fluorite-type cobalt disilicide, Co vacancy paired with a Pt-for-Co substitution (VCo–PtCo), in the lowest-lying minimum on its diffusion path by RPBE (remark: a rival form or path lies close; not checked against measurements) => lowest principal value of the elastic dipole (positive if it expands the crystal) 3.6 eV, middle principal value of the elastic dipole (positive if it expands the crystal) 4.4 eV, highest principal value of the elastic dipole (positive if it expands the crystal) 4.4 eV
amorphous SiBCN (hydrogen content 8 at.%, cell composition Si28B24N54C8H10), one NH3 molecule, lowest-energy site in one cell, centered 2.24 Å from the nearest atom of the pristine glass, shortest contact N–Si 2.05 Å by r2SCAN+rVV10 (remark: not checked against measurements; the glass is a bond-switching model; for the intact gas, which may also react with the glass) => solution energy (from the free gas, negative if bound) -1.41 eV, zero-point correction to the solution energy 0.15 eV
amorphous mixed oxide of indium, gallium and zinc in the atomic proportions 5:1:3, In atom (neighbours O at 2.14, 2.14, 2.15 and 2.16 Å; nearest metal In at 3.15 Å; 1.99 Å from the defect) with the most spin in its sphere at an O vacancy (charge +1; the missing O was bonded to 4 In; nearest metals In at 2.0 Å, In at 2.3 Å, In at 2.4 Å, In at 2.6 Å and In at 3.7 Å) by LAK on r2SCAN geometries (remark: a learned potential made the glass; it may ionize in a larger cell; this form is never the stable one in HSE06) => net s spin on the atom (in its PAW sphere) 0.120 electrons, net p spin on the atom (in its PAW sphere) 0.100 electrons, net d spin on the atom (in its PAW sphere) -0.001 electrons
Sc-doped rocksalt GaN with 29.2% of the cation sites substituted, stress-free, Ga34Sc14N48 SQS supercell, one configuration by DFT-r2SCAN (remark: the same calculation in r2SCAN+rVV10 missed its lab check) => energy relative to the wurtzite phase 466.4 meV per formula unit
W(110)-supported Ti6 cluster, unreacted with the surface by DFT-PBEsol (remark: the same calculation in r2SCAN+rVV10 missed its lab check) => energy of the heaped or upright form less the flat-lying form 2.12 eV
non-crystalline TiO2 with 4.1 surface OH groups per square nanometer, reaction [C2H3O2]* + MoO2Cl2 → Cl* + [C2H3O2]MoO2Cl* at a full inhibitor layer of acetic acid (bound by AcOH + OH* → C2H3O2* + H2O; 4.1 per nm²), less one molecule per cell,, A = 1.46 nm², P = 10 Pa by transition-state theory on HSE06-D3(BJ)//r2SCAN+rVV10 (remark: not checked against measurements; from a constrained structure, not a true saddle; one patch of a glass that a learned potential made; with estimated vibrations) => log10 of the rate constant of the reaction from the adsorbed state in s⁻¹ (400 °C) 6.6
surface step CH3CHC(O)CCHCHC* + O* → CH3CC(O)CCHCHC* + OH* on the (111) face of iridium by r2SCAN+rVV10//rev-vdW-DF2 (remark: the same calculation in rev-vdW-DF2 missed its lab check) => activation barrier from the separately adsorbed reactants 1.41 eV
GaN (gallium nitride), O-for-N substitution paired with a F-for-N substitution (ON–FN), lowest-energy structure taken separately for each charge by DD-r2SCAN (remark: not checked against measurements) => relaxation volume (charge +1, Fermi level at the valence band top) 5.5 Å³, relaxation volume (charge +1, Fermi level at the conduction band bottom) 11.6 Å³, slope of the formation energy with tensile biaxial strain in the (001) plane (charge +1, Fermi level at the valence band top) -213 meV/%, slope of the formation energy with tensile strain under uniaxial stress along [100] (charge +1, Fermi level at the valence band top, minimum over orientations) -83 meV/%, slope of the formation energy with tensile strain under uniaxial stress along [100] (charge +1, Fermi level at the valence band top, maximum over orientations) -49 meV/%
the gas-phase dissociative electron attachment e⁻ + GaCl2(OtBu) → GaCl2⁻ + OtBu by B2GP-PLYP-D3(BJ)//ωB97X-D3(BJ) (remark: not checked against measurements) => thermochemical threshold energy at 0 K 0.84 eV
the gas-phase dissociation HfCp2Br → HfCpBr + Cp by r2SCAN-D4//ωB97X-D3(BJ) (remark: not checked against measurements; a ground state's spin is unsure) => bond dissociation energy at 0 K 4.51 eV
non-crystalline HfO2 with 6.7 surface OH groups per square nanometer, reaction O-[C5H13O2Si]* + Hf(OtBu)4 → O-Hf(OtBu)3* + [C5H13O2Si]OtBu* (Hf(OtBu)4 = tetrakis(tert-butoxo)hafnium) at a full inhibitor layer of trimethoxy(propyl)silane (bound by Si(nPr)(OMe)3 + H* → SiC5H13O2* + CH4O; 2.5 per nm²), A = 1.19 nm², P = 10 Pa by transition-state theory on r2SCAN+rVV10 (remark: not checked against measurements; a higher saddle may lie on the way; an unconfirmed saddle; one patch of a glass that a learned potential made; other bonds change too; with estimated vibrations) => log10 of the reverse rate constant in s⁻¹ (250 °C) 2.5
BAs (boron arsenide) (No. 216), extrinsic Frank partial, partial with b = 1/3⟨111⟩ bounding a (111) stacking fault, ξ ∥ ⟨110⟩, lowest-energy core of those found, dipole supercell with cores 17 Å apart by HSE06 on r2SCAN geometries (remark: not checked against measurements; the cell has little or no gap, so it may not be converged) => line energy (core, elastic and stacking fault parts, mean of the As and B cores) 1.959 eV/Å